Simulation summary

We ran HLE16 on cubic boron arsenide (F-43m) and found that its computed direct band gap is 3.482 eV. In the lab, it shows a smallest direct gap of 4.12 eV (298 K, ellipsometry).